Computed values

Within r2SCAN+rVV10, the reaction P=O + NH3 → P(NH2)-OH of one molecule with one P=O bond in borophosphosilicate glass with three B and two P to 14 Si (modelled as Si28B6P4O75) (at one 1.45 Å bond picked as typical, with the attacked P bonded to O at 1.45, O at 1.56, O at 1.57 and O at 1.58 Å, and the double bond's O to 1 P) (remark: not checked against measurements; the glass is a bond-switching model) is found to have a pre-reactive complex energy relative to the separated reactants (free molecule and empty glass) of -0.42 eV.

The reaction Si-N + H2 → Si-H + H-N of one molecule with one Si-N bond in Si$_{44}$N$_{62}$H$_{26}$ model of a-SiN:H with 20% hydrogen content (one bond chosen as representative, 1.71 Å long, coordination 4 N at the attacked Si and 3 Si at the leaving N, angles to the bond at that N 111° and 131°) was studied in r2SCAN on r2SCAN+rVV10 geometries (remark: not checked against measurements; the glass is a bond-switching model), where its pre-reactive complex energy relative to the separated reactants (free molecule and empty glass) equals 0.51 eV.

Within rev-vdW-DF2 on r2SCAN+rVV10 geometries, the reaction Mg-O + H2O → Mg-OH + H-O of one molecule with one Mg-O bond in CaMgSi$_{2}$O$_{6}$ glass (at one 2.1 Å bond picked for a low transition state, with the attacked Mg bonded to 4 O, and the leaving O to 1 Si, 1 Mg and 2 Ca at angles of 92°, 97° and 110° to the bond) (remark: not checked against measurements; a learned potential made the glass; other bonds change too; the search is unsure in glasses with a metal; includes a lasting rearrangement of the glass) is found to have a pre-reactive complex energy relative to the separated reactants (free molecule and empty glass) of -0.54 eV.

Within rev-vdW-DF2 on r2SCAN+rVV10 geometries, the reaction Si-O + HF → Si-F + H-O of one molecule with one Si-O bond in OSG network (SiCOH) of composition Si$_{32}$C$_{16}$O$_{48}$H$_{32}$ whose bridging units are 25% CH$_{2}$ (for one representative 1.62 Å Si–O bond, attacked Si coordinated by 4 O, leaving O by 2 Si, Si–O–Si angle 144°) (remark: not checked against measurements; the glass is a bond-switching model) is found to have a pre-reactive complex energy relative to the separated reactants (free molecule and empty glass) of -0.47 eV.

Within r2SCAN+rVV10, the reaction Si-C + HF → Si-F + H-C of one molecule with one Si-C bond in hydrogenated amorphous silicon carbonitride (SiCN:H) with 21% H (modelled as Si46N32C26H28) (at one 1.91 Å bond picked as typical, with the attacked Si bonded to 2 N and 2 C, and the leaving C to 1 H and 3 Si at angles of 97°, 112° and 127° to the bond) (remark: not checked against measurements; the glass is a bond-switching model; this glass's gap and easiest reactions may be those of defects) is found to have a pre-reactive complex energy relative to the separated reactants (free molecule and empty glass) of -0.60 eV.

Within PBE0-D3(BJ) on r2SCAN+rVV10 geometries, the reaction Hf-N + NH3 → Hf-NH2 + H-N of one molecule with one Hf-N bond in amorphous Hf2Si2O5N2 (at one 2 Å bond picked as typical, with the attacked Hf bonded to 5 O and 1 N, and the leaving N to 2 Si and 1 Hf at angles of 100° and 139° to the bond) (remark: not checked against measurements; a learned potential made the glass; other bonds change too; the search is unsure in glasses with a metal) is found to have a pre-reactive complex energy relative to the separated reactants (free molecule and empty glass) of 0.23 eV.

Within r2SCAN+rVV10, the reaction Si-O + H2 → Si-H + H-O of one molecule with one Si-O bond in amorphous Si$_{36}$O$_{75}$H$_{6}$ cell representing SiO$_{2}$ with one OH per six silicon atoms (for one representative 1.61 Å Si–O bond, attacked Si coordinated by 4 O, leaving O by 2 Si, Si–O–Si angle 157°) (remark: not checked against measurements; the glass is a bond-switching model) is found to have a pre-reactive complex energy relative to the separated reactants (free molecule and empty glass) of 0.40 eV.

The reaction Si-CH3 + HCl → Si-Cl + CH4 of one molecule with one Si-CH3 bond in amorphous Si$_{36}$N$_{22}$C$_{28}$H$_{54}$ (SiCN:H, [H] = 39 at.%) (for one representative 1.86 Å Si–C bond, attacked Si coordinated by 2 N and 2 C, leaving C by 3 H and 1 Si, at 110°, 110° and 113° to the breaking bond) was studied in r2SCAN+rVV10 (remark: not checked against measurements; the glass is a bond-switching model), where its pre-reactive complex energy relative to the separated reactants (free molecule and empty glass) equals -0.23 eV.

The reaction P=O + HF → P(F)-OH of one molecule with one P=O bond in phosphosilicate glass with one P to eight Si (modelled as Si32P4O74) (at one 1.46 Å bond picked as typical, with the attacked P bonded to 4 O, and the double bond's O to 1 P) was studied in r2SCAN+rVV10 (remark: not checked against measurements; the glass is a bond-switching model), where its pre-reactive complex energy relative to the separated reactants (free molecule and empty glass) equals -0.64 eV.

The reaction Si-O + HF → Si-F + H-O of one molecule with one Si-O bond in organosilicate glass (SiCOH) in porous form (methyl:Si = 2:3, cell formula Si$_{27}$C$_{18}$O$_{45}$H$_{54}$) (single typical site: bond length 1.63 Å, Si under attack with 3 O and 1 C neighbors, departing O with 2 Si neighbors and a bond angle of 133°) was studied in r2SCAN on r2SCAN+rVV10 geometries (remark: not checked against measurements; the glass is a bond-switching model), where its pre-reactive complex energy relative to the separated reactants (free molecule and empty glass) equals -0.36 eV.

Within rev-vdW-DF2 on r2SCAN+rVV10 geometries, the reaction Si-O + HF → Si-F + H-O of one molecule with one Si-O bond in a-SiOCN (11 at.% H, Si$_{40}$O$_{40}$N$_{18}$C$_{10}$H$_{14}$ supercell) (single typical site: bond length 1.62 Å, Si under attack with 3 O and 1 N neighbors, departing O with 2 Si neighbors and a bond angle of 120°) (remark: not checked against measurements; the glass is a bond-switching model) is found to have a pre-reactive complex energy relative to the separated reactants (free molecule and empty glass) of -0.44 eV.

Within r2SCAN+rVV10, the reaction Al-O + NH3 → Al-NH2 + H-O of one molecule with one Al-O bond in HfAl$_{2}$O$_{5}$ glass (at one 1.83 Å bond picked for a low transition state and for a low product, with the attacked Al bonded to 4 O, and the leaving O to 2 Al and 1 Hf at angles of 109° and 132° to the bond) (remark: not checked against measurements; a learned potential made the glass; other bonds change too; the search is unsure in glasses with a metal) is found to have a pre-reactive complex energy relative to the separated reactants (free molecule and empty glass) of 0.35 eV.